Calculated properties

CrRu5 (P1) was studied in PBEsol, where its near-Fermi-level density of states (DOS, window half-width ≈ 0.4 eV) equals 0.908 states/eV per atom.
A Sn dopant on an In site (next to 12 Cu, 3 Hf and 1 In) in HfCu8In3 (Cm) (1-in-9 replacement) was studied in r²SCAN, where its near-Fermi-level density of states (DOS, window half-width ≈ 0.4 eV) equals 0.292 states/eV per atom.
Within MS-PBEl, a P dopant on a C site (site 2 of 2) in Ta4AlC3 (P63/mmc) (16.7% P doping) is found to have a near-Fermi-level density of states (DOS, window half-width ≈ 0.4 eV) of 0.321 states/eV per atom.
Within r²SCAN, the neutral Ca self-interstitial in Ca2Pt4AgGa3 (P-4m2) (40 atoms per supercell) is found to have a near-Fermi-level density of states (DOS, window half-width ≈ 0.4 eV) of 0.320 states/eV per atom.
Within AM05, an Ag dopant on an Ir site in IrGa4Al (I4/mcm) (25% Ag doping) (remark: doubtful: the k-mesh, or the interpolation on it, may be too coarse) is found to have a near-Fermi-level density of states (DOS, window half-width ≈ 0.4 eV) of 0.330 states/eV per atom.
Within PBEsol, ScZrRuCo (P4mm) is found to have a near-Fermi-level density of states (DOS, window half-width ≈ 0.4 eV) of 0.501 states/eV per atom and a maximum spin magnetic moment on a single atom of 0.000 μ_B.
InYGa (P-62m) was studied in SCAN, where its near-Fermi-level density of states (DOS, window half-width ≈ 0.4 eV) equals 0.516 states/eV per atom.
Within PBEsol, rock-salt ZrN (Fm-3m) is found to have a near-Fermi-level density of states (DOS, window half-width ≈ 0.4 eV) of 0.324 states/eV per atom.
Pd3Ni7 (P-6m2) was studied in HSE06, where its near-Fermi-level density of states (DOS, window half-width ≈ 0.4 eV) equals 0.364 states/eV per atom, its spin polarization near the Fermi level equals -33.89 % and its maximum spin magnetic moment on a single atom equals 1.236 μ_B.
A neutral Y interstitial in Y5Ni2As (Fmmm) (32-atom cell) was studied in optPBE-vdW, where its near-Fermi-level density of states (DOS, window half-width ≈ 0.4 eV) equals 0.894 states/eV per atom.
Zr5Zn2Sn (Fmmm) was studied in HSE06, where its near-Fermi-level density of states (DOS, window half-width ≈ 0.4 eV) equals 1.072 states/eV per atom.
A Si dopant on a Sb site in Au5AgSb (P4/mmm) (1-in-4 replacement) was studied in vdW-DF2 (remark: doubtful), where its near-Fermi-level density of states (DOS, window half-width ≈ 0.4 eV) equals 0.326 states/eV per atom.
Within optB88-vdW, a Sn dopant on a Ge site (site 3 of 6) in Ge6Si3C (Cm) (1-in-18 replacement) is found to have a near-Fermi-level density of states (DOS, window half-width ≈ 0.4 eV) of 0.064 states/eV per atom.
FeCo5Ga6 (C2/m) was studied in HISS, where its near-Fermi-level density of states (DOS, window half-width ≈ 0.4 eV) equals 0.136 states/eV per atom.
Within LDA, Fe substituting for W in W2B (I4/mcm) (25% Fe) is found to have a near-Fermi-level density of states (DOS, window half-width ≈ 0.4 eV) of 0.671 states/eV per atom, a spin polarization near the Fermi level of -13.56 %, a M_tot per cell of 0.506 μ_B and a maximum spin magnetic moment on a single atom of 0.516 μ_B.
Within r²SCAN, an As dopant on a Si site (next to 2 Ir, 2 Ni, 2 Pt and 2 Si) in IrPtNi2Si4 (Pm) (6.25% As doping) is found to have a near-Fermi-level density of states (DOS, window half-width ≈ 0.4 eV) of 0.271 states/eV per atom.